Simulation summary

Crystal  Case  Method  Remark  Result
Si(001) covered by TiCu$_2$Al  -  r2SCAN with HSE06 band edges  this method failed its lab check  n-type Schottky barrier height 0.35 eV; p-type Schottky barrier height 0.77 eV
a-Al$_{0.7}$Mg$_{0.3}$O$_{1.35}$–GaAs interface  -  r2SCAN with hybrid band edges  a learned potential made the glass; this method failed its lab check  conduction band discontinuity (insulator relative to the semiconductor) 2.121 eV; valence band discontinuity (barrier for holes) 3.603 eV
B_Si substitutional impurity at the CoSi(001)∥Si(001) interface  1.35×10¹⁴ cm⁻²  r²SCAN  an idealized interface; this method failed its lab check  electron Schottky barrier height 0.65 eV; SBH for holes 0.12 eV
film of Pd$_3$Sn(110) on TiO$_2$(112) [I4$_1$/amd]  -  r2SCAN+rVV10 with HSE06 band edges  this method failed a lab check: a barrier's change between two metals on one substrate  n-type Schottky barrier height 0.26 eV; p-type Schottky barrier height 3.33 eV
film of As(0001) on CdTe(110)  -  r2SCAN+rVV10 with HSE06 band edges  this method failed a lab check: a barrier's change between two metals on one substrate  n-type Schottky barrier height 0.25 eV; p-type Schottky barrier height 1.04 eV
Fm-3m TbAs(100) on I41/amd ThCl4(001)  -  r2SCAN+rVV10 with HSE06 band edges  this method failed a lab check: a barrier's change between two metals on one substrate; 4f levels left out  n-type Schottky barrier height 1.14 eV; p-type Schottky barrier height 3.94 eV
Pd in place of Mo at the interface of MoSi2(110) on Si(001)  1.12×10¹⁴ per cm²  r²SCAN  another sort of site lies lower; a nearly equal site gives another shift; an idealized interface; this method failed its lab check  electron Schottky barrier height 0.65 eV; SBH for holes 0.13 eV
a-Ga$_{0.9}$Y$_{0.1}$O$_{0.91}$N$_{0.39}$–monolayer WSe$_2$ interface  -  r2SCAN with hybrid band edges  a learned potential made the glass; this method failed its lab check  conduction band discontinuity (insulator relative to the semiconductor) -0.266 eV; valence band discontinuity (barrier for holes) 2.03 eV
AlGaAs$_2$(001) covered by ZrNi  -  r2SCAN with HSE06 band edges  this method failed its lab check  n-type Schottky barrier height 0.85 eV; p-type Schottky barrier height 0.89 eV
film of PtSn$_2$(110) on Na$_2$S$_5$(110)  -  r2SCAN+rVV10 with HSE06 band edges  this method failed a lab check: a barrier's change between two metals on one substrate  n-type Schottky barrier height 1.28 eV; p-type Schottky barrier height 1.50 eV
Ti5Si3 on Ge(110)  -  r2SCAN with HSE06 band edges  -  n-type Schottky barrier height 0.63 eV; p-type Schottky barrier height 0.02 eV
film of V$_3$B$_2$(100) on BaS$_3$(100)  -  r2SCAN+rVV10 with HSE06 band edges  this method failed a lab check: a barrier's change between two metals on one substrate  n-type Schottky barrier height 0.67 eV; p-type Schottky barrier height 1.78 eV